First-principles data

Within PET-OMat-S (machine-learned potential), rhombohedral ordered CoPSe₀.₇₅S₀.₂₅ in R3, no. 146 is found to have a bulk elastic modulus of 139 GPa.
Within DFT-PBEsol, Au2SnSb in P4/mmm is found to have a bulk elastic modulus of 92 GPa.
Within DFT-PBEsol, trigonal Mn₂N in P-31m, no. 162 is found to have a bulk elastic modulus of 226 GPa.
Within MACE-MPA-0 (machine-learned potential), orthorhombic Sc₆ZrTa in Pmm2, no. 25 is found to have a bulk elastic modulus of 67 GPa.
Co2Ge3 in C2/c was studied in PET-OMat-S (machine-learned potential), where its bulk elastic modulus equals 115 GPa.
Within DFT (LDA), SrBi2S4 in R-3m is found to have a bulk elastic modulus of 56 GPa.
Within PET-OMAD-S (machine-learned potential), triclinic Cu₂HgSiS₂TeSe in P1, no. 1 is found to have a bulk elastic modulus of 67 GPa.
Within DFT-PBEsol, tetragonal Mn₃Pt₁₂Cu in P4/mmm, no. 123 is found to have a bulk elastic modulus of 252 GPa.
Within DFT-r2SCAN, tetragonal Sc₄RhCu₃ in P4/mmm, no. 123 is found to have a bulk elastic modulus of 106 GPa.
Within DFT-PBEsol, CaMnF6 in P312 is found to have a bulk elastic modulus of 43 GPa.
Within PET-OMat-S (machine-learned potential), orthorhombic NiAg₃Cu₄ in Pmm2, no. 25 is found to have a bulk elastic modulus of 122 GPa.
L12 TaCo₃ in Pm-3m, no. 221 was studied in SevenNet-l3i5 (machine-learned potential), where its bulk elastic modulus equals 244 GPa.
rhombohedral Rh₄Pt in R-3m, no. 166 was studied in PET-OMat-S (machine-learned potential), where its bulk elastic modulus equals 244 GPa.
rhombohedral Mo₃Rh₂Cu₃ in R32, no. 155 was studied in DFT-HSE06, where its bulk elastic modulus equals 219 GPa.
Within PET-OMat-S (machine-learned potential), rhombohedral Co₄Ag₃In₃Sn₂ in R3m, no. 160 (remark: not the ground state) is found to have a bulk elastic modulus of 83 GPa.
Within PET-OMat-S (machine-learned potential), rhombohedral Hf₂PtNiSi₂ in R3m, no. 160 is found to have a bulk elastic modulus of 157 GPa.
cubic LiVRuSi in F-43m, no. 216 (on the lattice of LiTaRuSi) was studied in DFT-r2SCAN, where its bulk elastic modulus equals 124 GPa.
Within PET-OMat-S (machine-learned potential), Pd9NiIn2 in P4/mmm is found to have a bulk elastic modulus of 148 GPa.
Within SevenNet-l3i5 (machine-learned potential), tetragonal ordered Mg₃Ga₀.₅Al₀.₅ in P4/mmm, no. 123 is found to have a bulk elastic modulus of 42 GPa.
tetragonal MgZrZn in P4/nmm, no. 129 was studied in DFT-HSE06, where its bulk elastic modulus equals 65 GPa.
Within optPBE-vdW, orthorhombic HfSe₂ in Pnma, no. 62 is found to have a bulk elastic modulus of 78 GPa.
Within DFT-PBEsol, tetragonal Ba₄Sn in I4/m, no. 87 is found to have a bulk elastic modulus of 12 GPa.
9R-BaGeO₃ was studied in DFT-HSE06, where its bulk elastic modulus equals 126 GPa.
tetragonal CrRhAu in P4/nmm, no. 129 was studied in MACE-MPA-0 (machine-learned potential) (remark: not the ground state), where its bulk elastic modulus equals 146 GPa.
Within DFT-HSE06, tetragonal CaCoGe in P4/nmm, no. 129 (at 6 GPa) is found to have a bulk elastic modulus of 100 GPa.
Within DFT-PBEsol, MnCdZn2 in I4/mmm is found to have a bulk elastic modulus of 92 GPa.
Within MACE-MPA-0 (machine-learned potential), tetragonal Sc₂ZrCo₃ in P4/mmm, no. 123 is found to have a bulk elastic modulus of 120 GPa.
Within PET-OMat-S (machine-learned potential), trigonal Mn₃Co₅Pt₂ in P3m1, no. 156 is found to have a bulk elastic modulus of 193 GPa.
rhombohedral NbMoSi₃C₅ in R3m, no. 160 was studied in SevenNet-l3i5 (machine-learned potential), where its bulk elastic modulus equals 200 GPa.
Within MACE-MPA-0 (machine-learned potential), rhombohedral Ta₂PtAl₃ in R-3m, no. 166 is found to have a bulk elastic modulus of 209 GPa.
cubic LuCuO₃ in Pm-3m, no. 221 was studied in DFT-PBEsol, where its bulk elastic modulus equals 207 GPa.
Within DFT-r2SCAN, cubic NbOs₃ in Pm-3m, no. 221 is found to have a bulk elastic modulus of 345 GPa.